Computed values

| crystal | case | theory | remark | perpendicular kinetic energy of the ejecting fragment, t = 171.31 fs [eV] | perpendicular kinetic energy of the ejecting fragment, t = 219.21 fs [eV] | perpendicular kinetic energy of the ejecting fragment, t = 284.89 fs [eV] |
|---|---|---|---|---|---|---|
| fluorinated monoclinic HfO2(001), with 7.6 bridging F per nm² | recoil ejection of HfF2 from the surface, kick along the outward normal to the group HfF2 as a whole with ligands that it shared with its neighbours, which has 4 Hf-O and 2 F-Hf bonds to the surface and whose Hf lies 1.13 Å below the highest atom, 1.06 nm² cell at 0 K, one trajectory after a recoil of 15.49 eV, the departing fragment being the kicked atoms with any ligands that hung on them, less any that have broken away | r²SCAN molecular dynamics | may be off, as the trajectory didn't conserve energy well | 1.29 | 0.81 | 0.50 |